tetragonal Sc2MoSi2 [P4/mbm] by SevenNet-0 (machine-learned potential) -> bulk modulus B0 131 GPa
monoclinic Ca2RuRhO6 [C2/m] by DFT (PBEsol) -> bulk modulus B0 174 GPa
tetragonal PtPdNi2Si2 [P4mm] by DFT (PBEsol) -> bulk modulus B0 222 GPa
rhombohedral Ca2Pd3Ga [R-3m] by PET-MAD-S 1.6 (machine-learned potential) -> bulk modulus B0 88 GPa
trigonal NiAuSnSb [P3m1] by MACE-MPA-0 (machine-learned potential) -> bulk modulus B0 88 GPa
Nb2TiVO8 [Imm2] by DFT (PBEsol) -> bulk modulus B0 214 GPa
monoclinic Cd2TaNbO7 [Cm] by SevenNet-l3i5 (machine-learned potential) -> bulk modulus B0 96 GPa
Sc2NiAl4Si2 [I4/mmm] by SevenNet-0 (machine-learned potential) -> bulk modulus B0 107 GPa
Co2BiO6 [P-31m] by DFT (PBEsol) -> bulk modulus B0 138 GPa
rhombohedral Sr2La2CoTe2O12 [R-3] by MACE-MPA-0 (machine-learned potential) -> bulk modulus B0 101 GPa
triclinic HgZnCdSSe2 [P1] by PET-OMat-S+D3(BJ) (machine-learned potential) -> bulk modulus B0 56 GPa
tetragonal Al2SiTe [I-42d] by DFT (PBEsol) -> bulk modulus B0 57 GPa
TaNbCo [Fmmm] by MACE-MPA-0 (machine-learned potential) -> bulk modulus B0 239 GPa
hexagonal Mg3Ir2PdIn3 [P-62m] by DFT (PBEsol) -> bulk modulus B0 111 GPa
orthorhombic Y4BSe2S [Cmmm] by HSEsol -> bulk modulus B0 88 GPa
MgPd2As [Pnma] by DFT (PBEsol) -> bulk modulus B0 120 GPa
cubic Ca6Si2NF [Fm-3m] by PET-MAD-S 1.6 (machine-learned potential) -> bulk modulus B0 51 GPa
rhombohedral ordered Ta0.5Nb0.5Mo6 [R-3] by DFT (PBEsol) -> bulk modulus B0 269 GPa
PdPt3Te7Se [P1] by DFT (PBEsol) (remark: doubtful: differences from other cells or methods may come from unequal k-meshes, smearings or other settings) -> bulk modulus B0 105 GPa
orthorhombic ZrTl2Ga [Fmmm] by PET-MAD-S 1.6 (machine-learned potential) -> bulk modulus B0 72 GPa
rhombohedral Ge [R-3m] by r2SCAN meta-GGA -> bulk modulus B0 77 GPa; vs measured: Ge (diamond, Fd-3m): bulk modulus = 77.8 GPa (single crystal, from stiffness constants)
Pt2CoNi3Cu6 [Cm] by EAM (force field) -> bulk modulus B0 164 GPa
orthorhombic Co4PtNi [Pmm2] by EAM (force field) -> bulk modulus B0 185 GPa
Ga2Al2PAs3 [Pmm2] by DFT (PBEsol) -> bulk modulus B0 74 GPa
monoclinic Cd3O2S [Cc] by MACE-MPA-0+D3(BJ) (machine-learned potential) -> bulk modulus B0 83 GPa
tetragonal Hf6Zn4InPb [I4/mmm] by DFT (PBEsol) -> bulk modulus B0 111 GPa
orthorhombic LaY3Hf3 [Amm2] by PET-OMAD-S (machine-learned potential) -> bulk modulus B0 47 GPa
Ni5Al [P-62m] by EAM (force field) -> bulk modulus B0 166 GPa
Co5Ni2 [C2/m] by PET-OMat-S (machine-learned potential) -> bulk modulus B0 171 GPa
Ba4SbAsH2 [Imma] by PET-MAD-S 1.6 (machine-learned potential) -> bulk modulus B0 33 GPa
monoclinic ordered Pb2CdTe2.5Se0.5 [C2/m] by PET-MAD-S 1.6 (machine-learned potential) -> bulk modulus B0 41 GPa
rhombohedral ordered BaCdPBr0.75Cl0.25 [R3m] by PET-MAD-S 1.6+D3(BJ) (machine-learned potential) -> bulk modulus B0 29 GPa